First-principles data

DFT-PBEsol run on half-Heusler LiInSn finished: energy of formation = -0.23 eV per atom
DFT-r2SCAN run on Sc₆ReO₁₂ [R3̄] finished: energy of formation = -3.40 eV per atom
DFT-PBE run on EuGa₂ [I4₁/amd] finished: energy of formation = -0.55 eV per atom
DFT-r2SCAN run on BaPt₂As₂ [I4/mmm] finished: energy of formation = -0.86 eV per atom
DFT-PBE run on VCr₄ [I4/mmm] finished: energy of formation = -0.05 eV per atom
DFT-HSE06 run on BaThS₆ [Pm3̄] finished: energy of formation = -1.41 eV per atom
r²SCAN+rVV10 run on elpasolite (K₂NaAlF₆) finished: energy of formation = -3.52 eV per atom
DFT-PBE run on Ga₄BiSb₃ [I4̄2m] finished: energy of formation = -0.12 eV per atom